Computed values

Nd2Ti2O7 (P21/c) by r2SCAN meta-GGA (remark: 4f moments left out) → net spin moment 0.0 μ_B/atom
Zn2Os(CN)6 (Immm) by r2SCAN+rVV10 → net spin moment 0.0 μ_B/atom
ZrSiTe (I4/mmm) by r2SCAN+rVV10 → net spin moment 0.0 μ_B/atom
LiTi2(PO4)3 (R-3c) by r2SCAN+rVV10 → net spin moment 0.0 μ_B/atom
Na2WS4 (I-42m) by r2SCAN meta-GGA → net spin moment 0.0 μ_B/atom
In2ZrBr3Cl3 (P1) by r2SCAN+rVV10 → net spin moment 0.0 μ_B/atom
RbMg4PbBi2 (P4/mmm) by r2SCAN+rVV10 → net spin moment 0.0 μ_B/atom
Li3AuSn (R3m) by r2SCAN+rVV10 → net spin moment 0.0 μ_B/atom
BaGe2S5 (Fd-3m) by r2SCAN+rVV10 → net spin moment 0.0 μ_B/atom
SbAsO2F2 (P-1) by r2SCAN+D4 → net spin moment 0.0 μ_B/atom
CaMgAl (Imma) by DFT (PBEsol) → net spin moment 0.0 μ_B/atom
La3Sn (Pm-3m) by r2SCAN meta-GGA → net spin moment 0.2 μ_B/atom